At the HISS level, a neutral Sb antisite on the As site (Sb_As) (site 3 of 4) in In₇P₂As₄Sb (R3m, No. 160) (supercell of 42 atoms) shows a theoretical ε(lowest unoccupied) − ε(highest occupied) of 0.056 eV.

At the optPBE-vdW level, Si incorporated on the As sublattice (Si_As) (next to 4 In) in In₃AlAs₂Sb₂ (Pmm2, No. 25) (substitution level 1/8) shows a theoretical ε(lowest unoccupied) − ε(highest occupied) of 0.000 eV.

According to r²SCAN+rVV10, Co incorporated on the Si sublattice (Co_Si) in Si₂GeSn (Fmm2, No. 42) (substitution level 1/16) has a theoretical ε(lowest unoccupied) − ε(highest occupied) of 0.000 eV.

At the hybrid DFT (HSE06) level, a neutral S antisite on the Sb site (S_Sb) (next to 3 S and 3 Te) in Ge₂Sb₄S₃Te₅ (Cm, No. 8) (supercell of 42 atoms) shows a theoretical ε(lowest unoccupied) − ε(highest occupied) of 0.000 eV.

According to hybrid DFT (HSE06), Ta incorporated on the Ca sublattice (Ta_Ca) in CaV₂O₆ (calcium metavanadate) (C2/m, No. 12) (16.7% Ta doping) has a theoretical ε(lowest unoccupied) − ε(highest occupied) of 2.442 eV, a total spin magnetic moment of the cell of 3 Bohr magnetons and a largest on-site spin moment of 0.760 Bohr magnetons.

At the DFT-LDA level, Ga4NP2As (P-4m2) shows a theoretical ε(lowest unoccupied) − ε(highest occupied) of 0.198 eV.

According to PBEsol+D3(BJ)+U, Bi incorporated on the Se sublattice (Bi_Se) in Zn₃S₂Se (P3m1, No. 156) (substitution level 1/4) (remark: doubtful: the moment doesn't fit the electron count, so bands are partly filled on this k-mesh) has a theoretical ε(lowest unoccupied) − ε(highest occupied) of 0.000 eV.

According to DFT (r2SCAN), Mg substituting for In (site 3 of 4) in In4Sn3O12 (P1) (1 in 8) has a theoretical ε(lowest unoccupied) − ε(highest occupied) of 0.407 eV.

According to hybrid DFT (HSE06), Sb incorporated on the Sn sublattice (Sb_Sn) in SnGeBi₂Se₅ (Cm, No. 8) (substitution level 1/4) has a theoretical ε(lowest unoccupied) − ε(highest occupied) of 0.000 eV.

According to M06-SX, Ir incorporated on the Ti sublattice (Ir_Ti) in orthorhombic perovskite barium titanium oxide (12.5% Ir doping) has a theoretical ε(lowest unoccupied) − ε(highest occupied) of 1.716 eV, a total spin magnetic moment of the cell of 1 Bohr magnetons and a largest on-site spin moment of 0.694 Bohr magnetons.

At the DFT-LDA level, Sn incorporated on the P sublattice (Sn_P) (site 2 of 5) in Ga₅AlP₅Sb (Pmm2, No. 25) (20% Sn doping) shows a theoretical ε(lowest unoccupied) − ε(highest occupied) of 0.000 eV.

According to hybrid DFT (HSE06), AuAg₅Te₈ (I4̄, No. 82) has a theoretical ε(lowest unoccupied) − ε(highest occupied) of 0.085 eV.

According to hybrid DFT (HSE06), As incorporated on the Te sublattice (As_Te) (site 2 of 5) in Pb₂Sn₈Se₅Te₅ (P1, No. 1) (substitution level 1/10) has a theoretical ε(lowest unoccupied) − ε(highest occupied) of 0.000 eV.

At the DFT (r2SCAN) level, Si substituting for N in Li7AuN2 (Cmmm) (1 in 12) shows a theoretical ε(lowest unoccupied) − ε(highest occupied) of 0.000 eV.

According to SCAN0, P incorporated on the S sublattice (P_S) (4-fold site) in MgMnBi₂S₄Br₂ (C2/m, No. 12) (substitution level 1/12) (remark: not the ground state) has a theoretical ε(lowest unoccupied) − ε(highest occupied) of 1.470 eV, a total spin magnetic moment of the cell of 14 Bohr magnetons and a largest on-site spin moment of 4.551 Bohr magnetons.

According to hybrid DFT (HSE06), Pd substituting for Cu in delafossite CuGaO2 (R-3m) (7.69% Pd) has a theoretical ε(lowest unoccupied) − ε(highest occupied) of 1.303 eV, a total spin magnetic moment of the cell of 1 Bohr magnetons and a largest on-site spin moment of 0.447 Bohr magnetons.

According to DFT (PBEsol), BeHg3S4 (Cm) has a theoretical ε(lowest unoccupied) − ε(highest occupied) of 0.195 eV.

According to SOGGA, In incorporated on the Ga sublattice (In_Ga) (site 4 of 5) in Ga₅AlNP₅ (Pm, No. 6) (substitution level 1/10) has a theoretical ε(lowest unoccupied) − ε(highest occupied) of 0.159 eV.

According to DFT (PBEsol), Ga incorporated on the Al sublattice (Ga_Al) (site 2 of 2) in In₃Al₂Sb₅ (R3m, No. 160) (substitution level 1/8) has a theoretical ε(lowest unoccupied) − ε(highest occupied) of 0.118 eV.

According to hybrid DFT (HSE06), a neutral Hg antisite on the As site (Hg_As) in HgSnAs₂ (I4̄2d, No. 122) (supercell of 32 atoms) has a theoretical ε(lowest unoccupied) − ε(highest occupied) of 0.000 eV.

According to HISS, Li₆Nb₂PO₆ (P1, No. 1) (pair in the far arrangement) has a theoretical ε(lowest unoccupied) − ε(highest occupied) of 1.493 eV.

At the HSE06+D3(BJ) level, a neutral Cu interstitial in I (P2/c) (32-atom cell) (remark: doubtful: the run may have ended in a false, metastable or unconverged electronic or spin state) shows a theoretical ε(lowest unoccupied) − ε(highest occupied) of 0.000 eV.

According to vdW-DF3-opt2, the neutral Ba vacancy (V_Ba) (9-fold site) in Ba₃Ti₂S₇ (I4/mmm, No. 139) (supercell of 24 atoms) has a theoretical ε(lowest unoccupied) − ε(highest occupied) of 0.000 eV.

According to hybrid DFT (HSE06), Tl incorporated on the Sn sublattice (Tl_Sn) (next to 6 Se) in Sn₂Ge₃SSe₄ (Cm, No. 8) (substitution level 1/6) has a theoretical ε(lowest unoccupied) − ε(highest occupied) of 0.000 eV.